First-principles data

r2SCAN+rVV10 gives Mg-alloyed rock-salt CaO containing 4 Mg in place of Ca per 16 formula units (single SQS realization, lattice and atoms fully relaxed at zero pressure, Cm, axes apc ≤ bpc ≤ cpc) (remark: this method missed its lab check) a wavenumber of the soft transverse optical phonon polarised along a of 254 cm⁻¹, a soft TO mode frequency for E ∥ b of 254 cm⁻¹, an ω_soft (E ∥ c) of 109 cm⁻¹, a soft-mode fraction of the ionic dielectric constant along a of 0.08, a soft-mode fraction of the ionic dielectric tensor component ε_ion,bb of 0.08 and a soft-mode dielectric strength normalised to the sum over all polar phonons (E ∥ c) of 0.24. DFT-LDA predicts that anatase-type TiO2 containing 1 interstitial H and 1 Ti-site B for every 16 formula units (lowest-energy config. found, stress σ = 0, s.g. P1, ideal anatase axes a ≤ b) (remark: the same calculation in r2SCAN+rVV10 missed its lab check) has a wavenumber of the soft transverse optical phonon polarised along a of 260 cm⁻¹, a soft TO mode frequency for E ∥ b of 228 cm⁻¹, an ω_soft (E ∥ c) of 343 cm⁻¹, a soft-mode fraction of the ionic dielectric constant along a of 0.28, a soft-mode fraction of the ionic dielectric tensor component ε_ion,bb of 0.19 and a soft-mode dielectric strength normalised to the sum over all polar phonons (E ∥ c) of 0.45. GGA-PBEsol gives perovskite BaZrO3 with 1 Mg for Ba in 8 formula units (stress-free, space group Amm2, pseudocubic axes a ≤ b ≤ c) (remark: the same calculation in r2SCAN+rVV10 missed its lab check; the cell is polar, so this may be a frozen ferroelectric's response) a wavenumber of the soft transverse optical phonon polarised along a of 105 cm⁻¹, a soft TO mode frequency for E ∥ b of 217 cm⁻¹, an ω_soft (E ∥ c) of 217 cm⁻¹, a soft-mode fraction of the ionic dielectric constant along a of 0.12, a soft-mode fraction of the ionic dielectric tensor component ε_ion,bb of 0.17 and a soft-mode dielectric strength normalised to the sum over all polar phonons (E ∥ c) of 0.17. r2SCAN+rVV10 predicts that Be-alloyed rock-salt MgO containing 2 Be in place of Mg per 16 formula units (epitaxial (001) film, in-plane biaxial strain of -2%, single quasirandom supercell with P1 symmetry, a ≤ b in pseudocubic notation) (remark: this method missed its lab check; r2SCAN+rVV10 missed a lab check of how strain shifts anatase's soft mode) has a wavenumber of the soft transverse optical phonon polarised along a of 498 cm⁻¹ and a soft-mode fraction of the ionic dielectric tensor component ε_ion,bb of 0.21. GGA-PBEsol gives a (111) rs-MgO/rs-BeO SL (alternating 4 and 2 cation layers, zero stress, space group P21/m, pseudocubic axes with a ≤ b ≤ c) (remark: the same calculation in r2SCAN+rVV10 missed its lab check) a wavenumber of the soft transverse optical phonon polarised along a of 428 cm⁻¹, a soft TO mode frequency for E ∥ b of 428 cm⁻¹, an ω_soft (E ∥ c) of 332 cm⁻¹, a soft-mode fraction of the ionic dielectric constant along a of 0.16, a soft-mode fraction of the ionic dielectric tensor component ε_ion,bb of 0.16 and a soft-mode dielectric strength normalised to the sum over all polar phonons (E ∥ c) of 0.35. r2SCAN+rVV10 gives a (001)-oriented anatase TiO2/ZrO2 superlattice (cation planes alternating 5 then 1, zero-stress cell, C2, axes taken from the ideal anatase cell, a ≤ b) (remark: this method missed its lab check; functionals disagree on whether it's polar; the cell is polar, so this may be a frozen ferroelectric's response) a wavenumber of the soft transverse optical phonon polarised along a of 85 cm⁻¹, a soft TO mode frequency for E ∥ b of 85 cm⁻¹, an ω_soft (E ∥ c) of 352 cm⁻¹, a soft-mode fraction of the ionic dielectric constant along a of 0.14, a soft-mode fraction of the ionic dielectric tensor component ε_ion,bb of 0.14 and a soft-mode dielectric strength normalised to the sum over all polar phonons (E ∥ c) of 0.46. DFT-LDA predicts that a superlattice of alternating (001) layers of perovskite BaTiO3 and BaZrO3 (1/1 superlattice, fully relaxed, space group Pmc2₁, pseudocubic axes with a ≤ b) (remark: the same calculation in r2SCAN+rVV10 missed its lab check; the cell is polar, so this may be a frozen ferroelectric's response) has a wavenumber of the soft transverse optical phonon polarised along a of 131 cm⁻¹, a soft TO mode frequency for E ∥ b of 131 cm⁻¹, an ω_soft (E ∥ c) of 143 cm⁻¹, a soft-mode fraction of the ionic dielectric constant along a of 0.13, a soft-mode fraction of the ionic dielectric tensor component ε_ion,bb of 0.13 and a soft-mode dielectric strength normalised to the sum over all polar phonons (E ∥ c) of 0.38. DFT-LDA predicts that rutile-type TiO2 with 1 La and 1 Sb substituted on the Ti sublattice per 16-formula-unit cell (lowest-energy arrangement identified, zero stress, space group P1, ideal rutile cell setting with a ≤ b) (remark: the same calculation in r2SCAN+rVV10 missed its lab check; the rutile cell is partly reconstructed; the rutile cell can't hold a distortion that may lower it; the cell is polar, so this may be a frozen ferroelectric's response; undoped rutile TiO2 comes out much too soft) has a wavenumber of the soft transverse optical phonon polarised along a of 58 cm⁻¹, a soft TO mode frequency for E ∥ b of 58 cm⁻¹, an ω_soft (E ∥ c) of 36 cm⁻¹, a soft-mode fraction of the ionic dielectric constant along a of 0.16, a soft-mode fraction of the ionic dielectric tensor component ε_ion,bb of 0.14 and a soft-mode dielectric strength normalised to the sum over all polar phonons (E ∥ c) of 0.70. GGA-PBEsol gives perovskite-type KNbO3 (biaxially strained (111) film, ε = -2%, space group R3m, pseudo-cubic frame with a ≤ b ≤ c) (remark: the same calculation in r2SCAN+rVV10 missed its lab check; the cell is polar, so this may be a frozen ferroelectric's response; r2SCAN+rVV10 missed a lab check of how strain shifts anatase's soft mode) a wavenumber of the soft transverse optical phonon polarised along a of 181 cm⁻¹, a soft TO mode frequency for E ∥ b of 181 cm⁻¹, an ω_soft (E ∥ c) of 181 cm⁻¹, a soft-mode fraction of the ionic dielectric constant along a of 0.49, a soft-mode fraction of the ionic dielectric tensor component ε_ion,bb of 0.49 and a soft-mode dielectric strength normalised to the sum over all polar phonons (E ∥ c) of 0.49. GGA-PBEsol gives perovskite SrZrO3 with 2 Er substituting for Zr and 1 O vacancy per 8 formula units (lowest-energy configuration found, zero stress, space group Pm, pseudocubic axes with a ≤ b ≤ c) (remark: the same calculation in r2SCAN+rVV10 missed its lab check; the cell is polar, so this may be a frozen ferroelectric's response) a wavenumber of the soft transverse optical phonon polarised along a of 63 cm⁻¹, a soft TO mode frequency for E ∥ b of 200 cm⁻¹, an ω_soft (E ∥ c) of 65 cm⁻¹, a soft-mode fraction of the ionic dielectric constant along a of 0.14, a soft-mode fraction of the ionic dielectric tensor component ε_ion,bb of 0.12 and a soft-mode dielectric strength normalised to the sum over all polar phonons (E ∥ c) of 0.11. r2SCAN+rVV10 gives rutile TiO2 with 1 Ti replaced by Bi and 1 interstitial hydrogen in a supercell of 16 formula units (lowest-energy arrangement identified, zero stress, space group P1, ideal rutile cell setting with a ≤ b) (remark: this method missed its lab check; the rutile cell can't hold a distortion that may lower it; functionals disagree on how polar it is; the cell is polar, so this may be a frozen ferroelectric's response; undoped rutile TiO2 comes out much too soft) a wavenumber of the soft transverse optical phonon polarised along a of 30 cm⁻¹, a soft TO mode frequency for E ∥ b of 30 cm⁻¹, an ω_soft (E ∥ c) of 45 cm⁻¹, a soft-mode fraction of the ionic dielectric constant along a of 0.45, a soft-mode fraction of the ionic dielectric tensor component ε_ion,bb of 0.57 and a soft-mode dielectric strength normalised to the sum over all polar phonons (E ∥ c) of 0.13. DFT-LDA predicts that TiO2 rutile with mixed substitutional and interstitial B doping (3 Ti-site B and 1 B_i per 16 f.u.) (lowest-energy arrangement identified, zero stress, space group P1, ideal rutile cell setting with a ≤ b) (remark: the same calculation in r2SCAN+rVV10 missed its lab check; the rutile cell can't hold a distortion that may lower it; the cell is polar, so this may be a frozen ferroelectric's response; undoped rutile TiO2 comes out much too soft) has a wavenumber of the soft transverse optical phonon polarised along a of 79 cm⁻¹, a soft TO mode frequency for E ∥ b of 79 cm⁻¹, an ω_soft (E ∥ c) of 148 cm⁻¹, a soft-mode fraction of the ionic dielectric constant along a of 0.23, a soft-mode fraction of the ionic dielectric tensor component ε_ion,bb of 0.27 and a soft-mode dielectric strength normalised to the sum over all polar phonons (E ∥ c) of 0.11. DFT-LDA gives anatase TiO2 co-doped with 1 Gd and 1 Ta on Ti sites per 16 formula units (lowest-energy config. found, stress σ = 0, s.g. P1, ideal anatase axes a ≤ b) (remark: the same calculation in r2SCAN+rVV10 missed its lab check; the cell is polar, so this may be a frozen ferroelectric's response) a wavenumber of the soft transverse optical phonon polarised along a of 39 cm⁻¹, a soft TO mode frequency for E ∥ b of 249 cm⁻¹, an ω_soft (E ∥ c) of 317 cm⁻¹, a soft-mode fraction of the ionic dielectric constant along a of 0.37, a soft-mode fraction of the ionic dielectric tensor component ε_ion,bb of 0.34 and a soft-mode dielectric strength normalised to the sum over all polar phonons (E ∥ c) of 0.26. GGA-PBEsol predicts that perovskite CaTiO3 with 1 Zn for Ti and 2 La for Ca in 8 formula units (lowest arrangement found, stress-free, space group P1, pseudocubic axes a ≤ b ≤ c) (remark: the same calculation in r2SCAN+rVV10 missed its lab check; the perovskite cell's tilts and polarity may come from its cation order; the cell is polar, so this may be a frozen ferroelectric's response) has a wavenumber of the soft transverse optical phonon polarised along a of 77 cm⁻¹, a soft TO mode frequency for E ∥ b of 102 cm⁻¹, an ω_soft (E ∥ c) of 125 cm⁻¹, a soft-mode fraction of the ionic dielectric constant along a of 0.50, a soft-mode fraction of the ionic dielectric tensor component ε_ion,bb of 0.11 and a soft-mode dielectric strength normalised to the sum over all polar phonons (E ∥ c) of 0.19. r2SCAN+rVV10 gives perovskite-type GdScO3 (biaxially strained (111) film, ε = +2%, space group P21/c, pseudo-cubic frame with a ≤ b ≤ c) (remark: this method missed its lab check; r2SCAN+rVV10 missed a lab check of how strain shifts anatase's soft mode) a wavenumber of the soft transverse optical phonon polarised along a of 169 cm⁻¹, a soft TO mode frequency for E ∥ b of 169 cm⁻¹, an ω_soft (E ∥ c) of 129 cm⁻¹, a soft-mode fraction of the ionic dielectric constant along a of 0.24, a soft-mode fraction of the ionic dielectric tensor component ε_ion,bb of 0.24 and a soft-mode dielectric strength normalised to the sum over all polar phonons (E ∥ c) of 0.57. GGA-PBEsol predicts that rutile TiO2 with 4 interstitial H and 1 Ti vacancy in 16 formula units (lowest-energy arrangement identified, zero stress, space group P1, ideal rutile cell setting with a ≤ b) (remark: the same calculation in r2SCAN+rVV10 missed its lab check; the rutile cell can't hold a distortion that may lower it; the cell is polar, so this may be a frozen ferroelectric's response; undoped rutile TiO2 comes out much too soft) has a wavenumber of the soft transverse optical phonon polarised along a of 50 cm⁻¹, a soft TO mode frequency for E ∥ b of 61 cm⁻¹, an ω_soft (E ∥ c) of 50 cm⁻¹, a soft-mode fraction of the ionic dielectric constant along a of 0.21, a soft-mode fraction of the ionic dielectric tensor component ε_ion,bb of 0.21 and a soft-mode dielectric strength normalised to the sum over all polar phonons (E ∥ c) of 0.66.